Calculated properties

Q: What does RPBE//rev-vdW-DF2 give for chd adsorbed on Si/Ti-terminated Ti5Si3(0001) (chd: 1,3-cyclohexadiene) (remark: the same calculation in rev-vdW-DF2 missed its lab check on binding energies; the program warned about an electronic state)?
A: The harmonic Gibbs free energy of adsorption at 10 Pa and 200 °C is 0.50 eV, the harmonic Gibbs free energy of adsorption at 10 Pa and 300 °C is 0.80 eV and the harmonic Gibbs free energy of adsorption at 10 Pa and 400 °C is 1.09 eV.

Task: estimate the ωB97M-V//ωB97X-D3(BJ) result for the metathesis reaction NiHCl + AlH$_{3}$ → NiH$_{2}$ + AlH$_{2}$Cl in the gas phase (remark: not checked against measurements; a ground state's spin is unsure).
Answer: enthalpy of reaction at 298 K -15.9 kJ mol⁻¹, ΔG of reaction at 100 °C and 1 bar -16.4 kJ mol⁻¹, ΔG of reaction at 200 °C and 1 bar -16.6 kJ mol⁻¹, ΔG of reaction at 300 °C and 1 bar -16.7 kJ mol⁻¹ and ΔG of reaction at 400 °C and 1 bar -16.9 kJ mol⁻¹

Q: What does HSE06 give for N on O's site next to interstitial Li in α-quartz SiO2 (P3221) (charge -1, spin 1/2, about C1 symmetry, nucleus: Si with 4 O at 1.60 to 1.62 Å, 3.14 Å from the atom with the most spin) (remark: this charge is never the stable one; the isotropic part lacks core polarization)?
A: The isotropic part of the ²⁹Si hyperfine tensor is -29.2 MHz and the anisotropic ²⁹Si hyperfine constant b (A∥ = a + 2b) is -1.34 MHz.

Task: estimate the harmonic transition-state theory on RPBE//rev-vdW-DF2 result for the reaction Rh(C2H4)2(acac)* → Rh(CH3C(O)CHC(CH2)O)(C2H4)2* + H* on Rh(211) precovered with 11.2 B per nm² (1.78 nm² cell, acac: acetylacetonate) (remark: may be too fast, as any rise to the separated fragments isn't counted).
Answer: log10 of the forward rate coefficient in s⁻¹ at 200 °C 5.6, log10 of the forward rate coefficient in s⁻¹ at 300 °C 6.9, log10 of the forward rate coefficient in s⁻¹ at 400 °C 7.8 and base-10 logarithm of the reactive sticking coefficient at 300 °C -14.5

Task: estimate the PBEsol on HSE06 geometries result for the indium–nickel complex (In$_\text{Si}$–Ni$_\text{i}$) in Si (silicon) (charge 0, spin 1/2, about Cs symmetry, nucleus: Si with 4 Si at 2.36 Å, 5.89 Å from the atom with the most spin, mean of 2 alike).
Answer: net spin within the atom's Voronoi cell 0.022 electrons

Task: estimate the HSE06 result for C replacing O, plus added F, near the interface of an amorphous Al$_{2}$O$_{3}$ layer on amorphous InGaZnO$_{4}$ (depth in a-InGaZnO$_{4}$ = 1.2 Å, relative to interface 1) (remark: one site in one model; includes a wider rearrangement of the stack; not checked against measurements).
Answer: dissociation energy for release of a free F atom, defect charge q = +4 in both initial and final states 1.99 eV

Task: estimate the rev-vdW-DF2//r²SCAN+rVV10 result for the reaction Sc* + 3 F* + CF3COOH(g) → Sc vacancy + ScF2(CF3COO)(g) + HF(g) at a top Sc atom (originally bonded to 5 F) on fivefold-coordinated site on ScF$_{3}$(100) (in-plane supercell area: 1.62 nm2) (remark: r2SCAN+rVV10 missed its lab check on which materials etch; includes a rearrangement of the surface; the vacancy's form may be peculiar to r2SCAN+rVV10).
Answer: ΔE$_{overall}$ per atom removed 4.75 eV

Q: What does HSE06 give for the nitrogen–hydrogen complex (N$_\text{O}$–H$_\text{i}$) in θ-alumina (global-minimum configuration found for each charge state) (remark: the pair may not be bound; not checked against measurements)?
A: The lowest of the three principal elastic dipole components, charge -2, Fermi level pinned to the VBM (positive = lattice dilation) is 9.3 eV, the intermediate principal double-force moment of the defect (elastic dipole, positive = expansive), charge -2, Fermi level at the top of the valence band is 10.5 eV and the highest principal component of the elastic dipole tensor, P$_{max}$ (charge state -2, Fermi level at the valence band maximum, positive for expansion of the host) is 18.2 eV.